DFT results

| Formula | Space group | Method | Shear modulus [GPa] | E [GPa] |
|---|---|---|---|---|
| defect chalcopyrite ZnGa2Se4 | - | DFT (r2SCAN) | 28 | 69 |
| ZnTi4N3 | P63/mmc | DFT (r2SCAN) | 126 | 312 |
| tetragonal SmPd2Ga2 | I4/mmm, #139 | DFT (r2SCAN) | 24 | 67 |
| tetragonal CaHfPt | P4/nmm, #129 | r2SCAN+rVV10 | 29 | 76 |
| tetragonal La2MoO6 | I41/acd, #142 | DFT (r2SCAN) | 48 | 125 |
| rhombohedral CdGaSbTe | R3m, #160 | DFT (r2SCAN) | 23 | 58 |
| rhombohedral Ho3Tl4 | R-3, #148 | DFT (r2SCAN) | 18 | 49 |
| tetragonal K2NaTiOF5 | I4mm, #107 | DFT (r2SCAN) | 29 | 73 |
| rhombohedral CdNiF6 | R-3, #148 | r2SCAN+U | 22 | 55 |
| tetragonal HfSiSe | P4/nmm, #129 | DFT (r2SCAN) | 45 | 105 |
| SmZrSn | P4/nmm | DFT (r2SCAN) | 38 | 97 |
| K2NiF4-type Ba2ZrS4 | - | r2SCAN+rVV10 | 32 | 82 |
| tetragonal Zr2TaC3 | I4/mmm, #139 | DFT (r2SCAN) | 201 | 481 |
| tetragonal Dy2MgSi2 | P4/mbm, #127 | DFT (r2SCAN) | 66 | 156 |
| tetragonal Ta2Ru | I4/mmm, #139 | DFT-PBEsol | 68 | 188 |
| monoclinic Mg2Ge2AsP3 | C2, #5 | r2SCAN+rVV10 | 33 | 85 |